Calculated properties

r²SCAN-D4/SMD//B3LYP-D4 gives the aqueous oxidation of the Si-Si bond of SiF3-SiH3 (a cluster model of silicon) by H2O2 with F⁻ (3 further explicit waters, etchant at 1 mol/L, its parts already together, an alternative to the lowest path found, multistep oxidation) (remark: this method missed its lab check) a largest free energy barrier at 25 °C measured from the reactants or any preceding minimum of 19.4 kJ/mol.

ωB97M-V//ωB97X-D3(BJ) gives the gas-phase protolysis WO(CH3O)2F2 + CH3OH → WO(CH3O)3F + HF (remark: this method missed its lab check on transition metals' reaction enthalpies) a ΔH_r(T = 298 K) of 20.0 kJ/mol, a Gibbs free energy change for the reaction at 100 °C and 1 bar of 29.5 kJ/mol, a Gibbs free energy change for the reaction at 200 °C and 1 bar of 32.3 kJ/mol, a Gibbs free energy change for the reaction at 300 °C and 1 bar of 35.0 kJ/mol and a Gibbs free energy change for the reaction at 400 °C and 1 bar of 37.7 kJ/mol.